Computed values

compound & space group & functional & result \\
\hline
Nb$_7$Fe$_6$B$_8$ & P6/m, No. 175 & r²SCAN & formation energy from the elements -0.54 eV/atom \\
NiCoCm$_2$O$_6$ & R$\bar{3}$, No. 148 & r2SCAN+U shifted to the HSE06 gap & theoretical excess of the optical onset over the energy gap 0.42 eV; direct absorption onset at α = 10 μm⁻¹ 1.99 eV; linear absorption coefficient (direct transitions, 589 nm) 47 per μm; ideal PCE at 0.5 μm absorber thickness (direct transitions only) 17.7 % \\
Cs$_2$LiSrBr$_5$ & Cmc2$_1$, No. 36 & r2SCAN+rVV10 & size of the Sr NMR quadrupolar coupling C$_Q$ 24.7 MHz; Sr NQR frequency ν$_{NQR}$ (highest line) 3.88 MHz \\
Sc$_5$SbS$_4$ & Immm, No. 71 & r²SCAN & plasma frequency ω$_p$ 4.64 eV; rms Fermi velocity ⟨v_F²⟩^(1/2) 5.65 ×10⁵ m/s; ρλ 13.6 ×10⁻¹⁶ Ω m²; lowest plasma frequency ω$_p$ 3.52 eV; largest principal plasma frequency 5.34 eV; best-axis ρλ 10.9 ×10⁻¹⁶ Ω m² \\
C$_{14}$H$_{21}$NO$_2$S & P1, No. 1 & r2SCAN+rVV10 shifted to the HSE06 gap & index of refraction at 589 nm for light polarized 46° from the c-axis 1.58; refractive index n at 29° from [100] (λ = 589 nm) 1.72; refractive index n at 39° from [010] (λ = 589 nm) 1.76 \\
SrGeAs2 & C2/c & HSE06 & theoretical minimum direct band gap 1.13 eV; theoretical band gap including spin-orbit coupling 1.05 eV \\
SrHfNi10 & Pmmm, No. 47 & r²SCAN & size of the Hf NMR quadrupolar coupling C$_Q$ 1969 MHz; Hf NQR frequency ν$_{NQR}$ (highest line) 420 MHz \\
Pd$_2$Au$_2$Zn$_5$ & P$\bar{1}$, No. 2 & r²SCAN & interband part of Im ε(ω) at a photon energy of 3 eV 11; interband part of Im ε(ω) at a photon energy of 5 eV 5.3 \\
La$_6$NiTe$_2$ & P$\bar{6}$2m, No. 189 & r2SCAN+rVV10 & La 5d projected DOS at the Fermi level (states/eV per La atom) 1.04; La 4f projected DOS at the Fermi level (states/eV per La atom) 0.12; Ni 3d projected DOS at the Fermi level (states/eV per Ni atom) 0.39; Te 5s projected DOS at the Fermi level (states/eV per Te atom) 0.016; Te 5p projected DOS at the Fermi level (states/eV per Te atom) 0.087 \\
InTiVF$_6$ & C2/c, No. 15 & r2SCAN+U shifted to the HSE06 gap & n(589 nm) nearly ⊥ ab 1.62; refractive index along the b axis at 589 nm 1.65; refractive index n at 4° from [100] (λ = 589 nm) 1.67 \\
Mo$_2$IrPd & Pmm2, No. 25 & r²SCAN & colour parameter L* 82; CIELAB a* (+ red, − green) -1; colour coordinate b* -1; CIELAB chroma 1 \\
CsTl$_2$MgCl$_5$ & Immm, No. 71 & r2SCAN+rVV10 & V/N 30.0 Å3/atom \\
Ag$_2$MnGeSe$_4$ & Pmn2$_1$, No. 31 & r2SCAN+rVV10 & single-crystal elastic constant C44 11.8 GPa; single-crystal elastic constant C55 10.7 GPa; single-crystal elastic constant C66 8.9 GPa \\
Cr$_5$Rh$_6$Cu & Immm, No. 71 & r²SCAN & per-atom electron population of the occupied Cr(3d) states 4.9; barycentre of the filled part of the Cr 3d band referenced to the Fermi energy -2.01 eV; per-atom electron population of the occupied Rh(4d) states 8.3; barycentre of the filled part of the Rh 4d band referenced to the Fermi energy -2.82 eV; per-atom electron population of the occupied Cu(3d) states 9.7; barycentre of the filled part of the Cu 3d band referenced to the Fermi energy -2.99 eV \\
Zr6ZnGa & Pm-3 & r²SCAN & optical dielectric constant (real part, 633 nm) -8.6; Im(ε) at 633 nm 25 \\
Mg$_4$ZnIn$_7$ & P$\bar{3}$m1, No. 164 & r²SCAN & bulk modulus B$_0$ 48 GPa \\
Bi$_4$HgSeS$_6$ & C2/m, No. 12 & r2SCAN shifted to the HSE06 gap+SOC & index of refraction at 589 nm for light polarized 24° from the c-axis 4.20; refractive index along the b axis at 589 nm 4.61; refractive index n at 40° from [100] (λ = 589 nm) 4.49 \\
Ti$_3$WN$_4$ & Pm$\bar{3}$m, No. 221 & r²SCAN & bulk modulus B$_0$ 322 GPa \\
ScRuRhSi & F$\bar{4}$3m, No. 216 & r²SCAN & modulus of elasticity in shear 109 GPa; modulus of elasticity in tension 279 GPa; Poisson ratio 0.28; density 8.19 g/cm³; bulk modulus B 213 GPa; universal anisotropy 0.16 \\
BaMgAu2Sn & I-4m2 & r²SCAN & interband part of Im ε(ω) at a photon energy of 0.5 eV 38; interband part of Im ε(ω) at a photon energy of 0.75 eV 30; interband part of Im ε(ω) at a photon energy of 1 eV 25; interband part of Im ε(ω) at a photon energy of 1.25 eV 25; interband part of Im ε(ω) at a photon energy of 1.5 eV 29; interband part of Im ε(ω) at a photon energy of 2 eV 18 \\
EuCuScSe$_2$S & Cmcm, No. 63 & r²SCAN & magnetization 0.65 T \\
NaPuTeSe & R3m, No. 160 & r2SCAN+rVV10 shifted to the HSE06 gap & theoretical excess of the optical onset over the energy gap 0.31 eV; direct absorption onset at α = 10 μm⁻¹ 2.07 eV; linear absorption coefficient (direct transitions, 589 nm) 12 per μm; ideal PCE at 0.5 μm absorber thickness (direct transitions only) 22.7 % \\
BaPtGe & P2$_1$3, No. 198 & r²SCAN & interband part of Im ε(ω) at a photon energy of 3 eV 11; interband part of Im ε(ω) at a photon energy of 5 eV 5.7 \\
Co$_3$Pt & Cmmm, No. 65 & r²SCAN & Pt magnetic moment 0.35 μB \\
TiNi3Pt4 & I4/mmm & r²SCAN & width of the photon-energy range with hyperbolic dispersion 0.00 eV; absorptive part ε$_2$ of the interband dielectric function averaged from 800 to 2500 nm 62 \\
Pr$_2$HfS$_5$ & Pnma, No. 62 & r²SCAN & bulk modulus B$_0$ 83 GPa \\
Ca$_3$H$_5$Br & Cmcm, No. 63 & r²SCAN & E above hull 21 meV atom⁻¹; cohesive energy of the solid 3.08 eV/atom; density 2.68 g/cm³ \\
HfNbO4 & I41md & r2SCAN shifted to the HSE06 gap & n$_∞$ 2.25; electronic part of the relative permittivity (ε$_{el}$) 5.04; real part of the complex refractive index at 589 nm 2.28; long-wavelength birefringence 0.124; birefringence (λ = 589 nm) 0.345; direct absorption onset at α = 1 μm⁻¹ 1.71 eV \\
Sm$_6$Co$_2$In & Immm, No. 71 & r²SCAN & V/N 26.8 Å3/atom \\
Al(NH$_3$)$_2$I$_3$ & C2/m, No. 12 & r2SCAN+rVV10 & E above hull 32 meV atom⁻¹; cohesive energy of the solid 3.26 eV/atom; density 3.58 g/cm³; formation energy with SOC -0.611 eV/atom \\
CsCePdTe3 & Cmcm & HSE06 & theoretical band gap E$_g$ 0.00 eV \\
Ta$_5$W$_6$Mo & Immm, No. 71 & r²SCAN & single-crystal elastic constant C11 382 GPa; single-crystal elastic constant C12 188 GPa; single-crystal elastic constant C13 220 GPa; single-crystal elastic constant C22 415 GPa; single-crystal elastic constant C23 190 GPa; single-crystal elastic constant C33 383 GPa \\